Computed values

MoO2Cl2 adsorbed on a full inhibitor layer of hexamethyldisilazane (bound by SiMe3(NHSiMe3) + H* → SiC3H9* + SiC3H11N; 2.8 per nm²) on amorphous SiO<sub>2</sub> with 4.1 OH per 100 Å² of surface (1.45 nm² cell) was studied in optB88-vdW//r2SCAN+rVV10 (remark: not checked against measurements; one patch of a glass that a learned potential made; the slab has a lower form), where its non-dissociative adsorption energy (negative if bound) equals -0.54 eV.
An O atom (bonded to 2 In and 1 Ga at 1.88 to 2.20 Å) in a-InGaZnO<sub>4</sub> at a low density of 4.75 g/cm³ (defect-free, quenched sample 2) was studied in HSE06 on r2SCAN geometries (remark: such values missed their lab check; a learned potential made the glass), where its oxygen-17 quadrupolar coupling C_Q equals 5.35 MHz.